First-principles data

We ran GW (G₀W₀@PBEsol) on ordered Mg₀.₅Zn₀.₅O (space group P3m1, #156) (biaxially strained by -2.25% in the (0001) plane, cell otherwise fixed) and found that its calculated band-gap energy is 3.77 eV. When Mg0.5Zn0.5O (alloy) is measured, the band gap is 4.5 eV (film, metastable solid solution).
We ran GGA-PBEsol on AuTlTe2 (space group I-4m2) and found that its lowest q = 0 optical phonon frequency ν_opt (minus sign if imaginary) is 40.07 cm^-1.
When TiVO4 (space group Pmc21) is calculated with r²SCAN (remark: doubtful: it includes the strain energy of another functional's geometry), the formation enthalpy is -2.91 eV/atom.
We ran r²SCAN on CoTiF₆ (space group Fm-3m, #225) (under biaxial strain of -3% in the (001) plane) (remark: not the ground state) and found that its calculated band-gap energy is 0.73 eV.